Computed values

AgIn3As2Te2 (#115) by r2SCAN+rVV10 => mass density 5.80 g/cm³, energy above the lowest-energy combination of other phases 10 meV per atom, cohesive energy per atom 3.11 eV per atom, N(E_F) 0.00 per eV per atom
NbW4 (C2/m) by r2SCAN meta-GGA => mass density 16.94 g/cm³, energy above the lowest-energy combination of other phases 9 meV per atom, cohesive energy per atom 7.71 eV per atom, N(E_F) 0.37 per eV per atom
CaPtIn2 (Cmcm) by optB86b-vdW => mass density 8.56 g/cm³, energy above the lowest-energy combination of other phases -43 meV per atom, N(E_F) 0.43 per eV per atom
Ag2CdSiSeS3 (#7) by r2SCAN+rVV10 => mass density 4.87 g/cm³, energy above the lowest-energy combination of other phases 16 meV per atom, cohesive energy per atom 3.57 eV per atom